DFT-HSE06 run on wurtzite indium nitride (#186), point defect O_i, q = +1, 1 unpaired spin (remark: from a small supercell, whose images affect the defect strongly; rough, as an atom is too loosely held to be harmonic) finished: stretching force constant between O and N (the nearest N) = 37.2 eV/Å², stretching force constant between O and In (the 2 nearest In) = 4.9 eV/Å²